When YAu6Al in C2/m is calculated with PET-OMAD-S (machine-learned potential), the bulk modulus is 128 GPa.
When Zr substituting for Sc in ScO2 in C2/m (1 in 8) is calculated with PET-OMat-S (machine-learned potential), the substitution energy is -0.36 eV.
We ran PET-OMat-S (machine-learned potential) on tetragonal Pb$_{4}$SnSeTe$_{4}$ in I4mm, tetragonal and found that its formation energy is -0.41 eV per atom.
When rhombohedral HfZr$_{7}$C$_{4}$N in R3m, rhombohedral is calculated with DFT-HSE06 (remark: doubtful: the average over energy may be far from the value at the Fermi level itself, and can even change the other way), the density of states within about 0.4 eV of the Fermi level is 0.267 states/eV per atom.
When orthorhombic tungsten aluminum oxide WAlO$_{4}$ in Cmmm, orthorhombic is calculated with DFT-PBEsol, the density of states within about 0.4 eV of the Fermi level is 0.203 states/eV per atom.
We ran MVS on orthorhombic magnesium manganese nitride Mg$_{3}$MnN$_{3}$ in Cmcm, orthorhombic and found that its largest spin moment on one atom is 2.034 μB.
When monoclinic strontium manganese gallium germanide SrMnGa$_{2}$Ge in P2/m, monoclinic is calculated with DFT-r2SCAN, the density of states within about 0.4 eV of the Fermi level is 0.407 states/eV per atom, the spin polarisation near the Fermi level is 18.42 % and the largest spin moment on one atom is 2.257 μB.
We ran DFT-PBEsol on Cs6Sn2Bi3Sb3 in P1 (remark: doubtful: it relaxed to a cell whose proportions differ from the given one's by over 8%) and found that its volume is 44.8 Å³ per atom.
When a neutral vacant fluorine site (site 2 of 3) in orthorhombic cesium tin fluoride CsSnF$_{3}$ in Pnma, orthorhombic (40-atom supercell, elemental reference states) is calculated with DFT-r2SCAN, the formation energy is 5.14 eV.
We ran DFT-r2SCAN on a neutral C vacancy (site 3 of 5) in Si8C7Ge in Pmm2 (32-atom cell) and found that its density of states within about 0.4 eV of the Fermi level is 0.089 states/eV per atom.
When a 2D sheet of In$_{2}$Ga$_{2}$Se$_{3}$Te is calculated with WC (remark: doubtful), the electron affinity is 4.55 eV.
We ran DFT (LDA) on a (100) slab of tetragonal intermetallic Ru$_{2}$CuAl$_{3}$ in P4/nmm, tetragonal (4.2 Å thick film) and found that its computed band gap is 0.00 eV.
When sodium replacing silicon in fluorite-type CoSi$_{2}$ in Fm$\bar{3}$m, cubic (on 1 of 16 sublattice sites) is calculated with optB88-vdW, the substitution energy is 2.48 eV.
When monoclinic Mg$_{2}$Ag$_{2}$Ga$_{2}$Se$_{5}$I in Cm, monoclinic (middle impurity pair) is calculated with DFT-PBEsol, the computed gap between filled and empty levels is 0.000 eV.
When orthorhombic intermetallic BaSr$_{2}$Zn$_{4}$ in Immm, orthorhombic is calculated with r2SCAN+SOC (remark: doubtful: it includes the strain energy of another functional's geometry), the formation energy is -0.19 eV per atom.
When the (010) surface of Hf2CoAu in P21/m (6.2 Å film) is calculated with HSEsol, the density of states within about 0.2 eV of the Fermi level is 0.599 states/eV per atom.
When triclinic Li$_{4}$Al$_{2}$Ga$_{2}$Te$_{5}$Se$_{3}$ in P1, triclinic is calculated with PET-OMat-S (machine-learned potential), the bulk modulus is 30 GPa.
When a neutral vacant barium site in tetragonal intermetallic BaYIn$_{2}$ in P4/mmm, tetragonal (32-atom supercell, elemental reference states) is calculated with rev-vdW-DF2 (remark: doubtful: it includes the strain energy of another functional's geometry), the formation energy is 1.81 eV.
When Nb4Co4Si3Ge in P-43m is calculated with MACE-MPA-0 (machine-learned potential), the transverse speed of sound in a polycrystal is 3.474 km/s and the elastic Debye temperature is 465.3 K.
When a (11$\bar{2}$0) slab of rhombohedral intermetallic CaAu$_{2}$Al in R$\bar{3}$m, rhombohedral (4.5 Å thick film) is calculated with DFT-PBEsol, the surface energy is 0.94 J/m².
We ran TPSSh on orthorhombic indium gallium aluminum phosphide InGa$_{3}$Al$_{2}$P$_{6}$ in C222, orthorhombic and found that its computed widest gap near the Fermi level is 2.195 eV and its computed gap between filled and empty levels is 2.195 eV.
When monoclinic AgNCO in P2$_{1}$/m, monoclinic is calculated with MS0, the hole mass (harmonic mean over directions) is 1.591 m_e.
We ran WC on triclinic potassium indium gallium sulfide K$_{4}$InGa$_{3}$S$_{8}$ in P1, triclinic (remark: doubtful: it includes the strain energy of another functional's geometry) and found that its formation energy is -1.06 eV per atom.
We ran SCAN on a neutral Al vacancy (site 2 of 6) in YInAl6N8 in Pm (32-atom cell) and found that its net spin moment of the cell is 3 μB and its largest spin moment on one atom is 0.539 μB.
We ran DFT-r2SCAN on yttrium replacing strontium in tetragonal strontium tin oxide Sr$_{2}$SnO$_{4}$ in P4$_{2}$/ncm, tetragonal (on 1 of 8 sublattice sites) and found that its lattice constant a is 5.820 Å, its lattice constant c is 12.47 Å, its mean distance from the doped site to its 7 nearest neighbours is 2.494 Å and its change in volume per atom is 1.361 %.
When sulfur replacing iodine (site 1 of 2) in a sheet of zirconium iodide ZrI$_{2}$ (on 1 of 24 sublattice sites) is calculated with DFT-PBEsol, the net spin moment of the cell is 1 μB and the largest spin moment on one atom is 0.246 μB.
When a 2D sheet of orthorhombic MoSeTe in Imm2, orthorhombic (1-layer) is calculated with TASK, the computed band gap is 1.37 eV.
We ran DFT-r2SCAN on trigonal lithium magnesium nickel hydride Li$_{2}$MgNi$_{3}$H$_{9}$ in P$\bar{3}$m1, trigonal and found that its formation energy is -0.29 eV per atom.
When rhombohedral barium hafnium sulfide BaHfS$_{3}$ in R$\bar{3}$c, rhombohedral is calculated with DFT-r2SCAN, the lattice constant a is 7.093 Å and the lattice constant c is 17.00 Å.
We ran DFT-PBEsol on a (010) slab of orthorhombic Cd$_{2}$HgSeTe$_{2}$ in Cmc2$_{1}$, orthorhombic (7.8 Å thick film) and found that its surface energy is 0.20 J/m².
We ran DFT-PBEsol on orthorhombic calcium chromium boride CaCr$_{2}$B$_{6}$ in Immm, orthorhombic and found that its volume is 9.0 Å³ per atom.
We ran DFT-r2SCAN on Ca substituting for La in La4Si3 in I-43d (12.5% Ca) and found that its density of states within about 0.4 eV of the Fermi level is 0.654 states/eV per atom.